DFT results

compound & symmetry & system & functional & remark & calculated band gap [eV] \\
\hline
trigonal PbMgS2 & #156 & at 4 GPa & GLLB-SC & - & 2.22 \\
trigonal Mo2IrO6 & #164 & at 2.5 GPa & LDA & not the ground state & 0.00 \\
rhombohedral ordered Sc2Cd0.5Zn0.5Cu & #166 & - & rMS-RPBEl & - & 0.00 \\
hexagonal BiTiO3 & #194 & - & r2SCAN & - & 0.00 \\
monoclinic C3H6N8O & #14 & - & r2SCANh & - & 4.20 \\
hexagonal Hf2AlC & #194 & on the lattice of Ta2AlC & optB88-vdW & - & 0.00 \\
orthorhombic CClN & #59 & at 1.5 GPa & mBEEF & - & 6.23 \\
rhombohedral Ba2Pd6GaAs & #166 & - & OFR2 & - & 0.00 \\